{"formula": "amorphous InGaZnO4 (cooled at 270 K/ps)", "case": "O atom (bonded to 3 In and 1 Zn at 2.00 to 2.22 Å), defect-free, quenched sample 6", "xc": "r2SCAN meta-GGA", "remark": "such values missed their lab check; a learned potential made the glass; the sign means little, as η is near 1", "¹⁷O quadrupolar coupling constant C_Q [MHz]": -1.91, "electric field gradient asymmetry parameter": 0.90}
{"formula": "amorphous mixed oxide of indium, gallium and zinc in the atomic proportions 5:1:6", "case": "O atom (bonded to 1 In and 3 Zn; 3.11 Å from the defect) at an O vacancy holding one H (charge +1; as H on metal; the missing O was bonded to 2 In and 2 Zn; nearest metals Zn at 2.0 Å, In at 2.3 Å, Zn at 2.4 Å, In at 2.5 Å and Zn at 2.9 Å)", "xc": "r2SCAN meta-GGA", "remark": "such values missed their lab check; a learned potential made the glass", "¹⁷O quadrupolar coupling constant C_Q [MHz]": 1.94, "electric field gradient asymmetry parameter": 0.82}
{"formula": "a-In-Ga-O (cation ratio In:Ga = 1:1)", "case": "O atom (bonded to 3 In; 1.68 Å from the defect) at interstitial H (charge -1; as a hydroxyl; nearest metals Ga at 2.3 Å, In at 2.5 Å, In at 2.8 Å, In at 3.1 Å and In at 3.4 Å)", "xc": "LAK on r²SCAN geometries", "remark": "such values missed their lab check; a learned potential made the glass; metals trap two of the electrons, and in HSE06 such forms are almost never as stable as charge +1; includes a lasting rearrangement of the glass", "¹⁷O quadrupolar coupling constant C_Q [MHz]": 3.07}
{"formula": "amorphous In-Ga-Zn oxide (In:Ga:Zn = 2:1:1)", "case": "O atom (bonded to 2 In and 2 Zn; 3.94 Å from the defect) at an O vacancy holding two H (charge +2; as one H on metal and a hydroxyl; the missing O was bonded to 3 In; nearest metals In at 1.9 Å, In at 2.1 Å, In at 2.3 Å, In at 3.1 Å and Ga at 3.3 Å)", "xc": "LAK on r²SCAN geometries", "remark": "such values missed their lab check; a learned potential made the glass", "¹⁷O quadrupolar coupling constant C_Q [MHz]": -1.79}
{"formula": "amorphous mixed oxide of indium, gallium and zinc in the atomic proportions 5:1:3", "case": "O atom (bonded to 2 In and 2 Zn at 1.99 to 2.29 Å), pristine structure from quench run 3", "xc": "r2SCAN meta-GGA", "remark": "such values missed their lab check; a learned potential made the glass", "¹⁷O quadrupolar coupling constant C_Q [MHz]": 2.29, "electric field gradient asymmetry parameter": 0.82}
{"formula": "amorphous mixed oxide of indium, gallium and zinc in the atomic proportions 2:1:2", "case": "O atom (bonded to 1 Ga and 3 Zn at 1.84 to 2.04 Å), pristine structure from quench run 3", "xc": "LAK on r²SCAN geometries", "remark": "such values missed their lab check; a learned potential made the glass; the sign means little, as η is near 1", "¹⁷O quadrupolar coupling constant C_Q [MHz]": 2.14}
{"formula": "amorphous mixed oxide of indium, gallium and zinc in the atomic proportions 1:1:2", "case": "O atom (bonded to 4 Zn at 1.97 to 2.03 Å), pristine structure from quench run 3", "xc": "HSE06 on r²SCAN geometries", "remark": "such values missed their lab check; a learned potential made the glass; the sign means little, as η is near 1", "¹⁷O quadrupolar coupling constant C_Q [MHz]": -2.54}
{"formula": "amorphous mixed oxide of indium, gallium and zinc in the atomic proportions 1:3:2", "case": "O atom (bonded to 1 Ga and 3 Zn; 3.54 Å from the defect) at an O vacancy holding one H (charge -1; as H on metal; the missing O was bonded to 1 In and 2 Ga; nearest metals Ga at 1.8 Å, Ga at 2.0 Å, Ga at 2.8 Å, In at 3.0 Å and Zn at 3.3 Å)", "xc": "LAK on r²SCAN geometries", "remark": "such values missed their lab check; a learned potential made the glass; metals trap two of the electrons, and in HSE06 such forms are almost never as stable as charge +1; includes a lasting rearrangement of the glass", "¹⁷O quadrupolar coupling constant C_Q [MHz]": 2.82}